First-principles data

PET-OMat-S (machine-learned potential) predicts that Li2NaInCl6 (R3, rhombohedral) (-2.4% biaxial strain in the (10-10) plane) has a lowest optical phonon at the zone centre (negative if imaginary) of 77.21 cm⁻¹.

HSEsol+SOC predicts that IrPdCuGa (F-43m, cubic) (-2% biaxial strain in the (001) plane) has a calculated band gap of 0.00 eV.

GGA-PBEsol predicts that CoSb2-type iridium pernitride (+2.4% uniaxial strain along [010], other dimensions held) (remark: without LO-TO splitting) has a highest zone-center phonon frequency of 862 cm-1.

AM05 gives Mg3CdO4 (Cmmm, orthorhombic) (remark: doubtful) a hole mass (harmonic mean over directions) of 1.030 m_e.

r²SCAN-L gives Na2CdSiS2Se2 (Fmm2) a calculated band gap of 1.50 eV.

GW (G₀W₀@r²SCAN) gives Ba2BiI (R-3m) a calculated smallest direct gap of 1.874 eV.

LDA gives K2MgSiS4 (I-42m) a hole mass (harmonic mean over directions) of 1.336 m_e.

GGA-PBEsol predicts that AuCd2AlSe4 (I-42m, tetragonal) has a formation energy of -0.50 eV/atom.

GGA-PBEsol gives WMoSi2 (P21/m, monoclinic) a bulk modulus of 241 GPa.

GGA-PBEsol predicts that TiPtCu2 (I4/mmm, tetragonal) has an elastic constant C13 of 161.3 GPa, an elastic constant C33 of 241.4 GPa, an elastic constant C44 of 119.7 GPa, a Drude plasma energy (mean over directions) of 4.448 eV, a Drude plasma energy (in the basal plane) of 4.987 eV and a Drude plasma energy (along c) of 3.100 eV.

LDA predicts that Hf2NbNi6Ga3 (Immm) (remark: doubtful: it includes the strain energy of another functional's geometry) has an energy of mixing from NbNi2Ga and HfNi2Ga in the Fm-3m structure of -4.336 meV/atom.

PET-OMat-S (machine-learned potential) gives Au2ZnSiTe4 (I-42m, tetragonal) a volume of 30.3 Å³/atom.

Experiment gives unstrained InN (P63mc) a band gap of 0.7 eV (300 K, direct). r²SCAN predicts that indium nitride (+4.5% shear strain between [1-100] and [0001]) (remark: doubtful: the gap is so narrow that the bands may be crossed or inverted) has a calculated band gap of 0.03 eV.

LDA predicts that Al2STe2 (Imm2, orthorhombic) has a hole mass (harmonic mean over directions) of 0.579 m_e.

In experiments on unstrained MnSe2 (pyrite, Pa-3), the ordered moment is 5 μB (for Mn). optB86b-vdW predicts that 1T-MnSe2 (P-3m1) (+0.75% biaxial strain in the (0001) plane) has a density of states within about 0.2 eV of the Fermi level of 0.622 states/eV per atom, a mean Fermi velocity of 2.776 10⁵ m/s, a spin polarisation near the Fermi level of -26.38 %, a largest spin moment on one atom of 2.816 μB, an energy relative to the unstrained cell of 0.412 meV/atom and a mean in-plane stress, positive in tension of 0.431 GPa.

HSE gives HfMoWC2 (R3m, rhombohedral) a calculated band gap of 0.00 eV.

SCAN predicts that W3IrPt2 (P4/mmm, tetragonal) (remark: doubtful: it includes the strain energy of another functional's geometry) has a formation energy of -0.28 eV/atom.

vdW-DF-cx gives InAlSe3 (C2/m) (at 6 GPa) a volume of 23.3 Å³/atom.

MS1 predicts that MgCuPd2 (P4/mmm, tetragonal) (remark: doubtful) has a density of states within about 0.2 eV of the Fermi level of 0.286 states/eV per atom.

r²SCAN gives calcite calcium carbonate (+1.5% biaxial strain in the (10-10) plane) an energy relative to the unstrained cell of 1.611 meV/atom and a mean in-plane stress, positive in tension of 1.669 GPa.

GGA-PBEsol gives LuSi2TaO8 (I-4m2) a formation energy of -3.04 eV/atom.

LDA predicts that Ca4CoCuAg2N2 (I4/mmm, tetragonal) has a net magnetic moment of 0.09 μB/atom.

GGA-PBEsol predicts that Sc2ZnAl3 (P63/mmc, hexagonal) has a volume of 17.3 Å³/atom.

RS-DDH predicts that KCuH2 (C2/m, monoclinic) (+3% uniaxial strain along [001], other dimensions held) has a calculated band gap of 2.91 eV.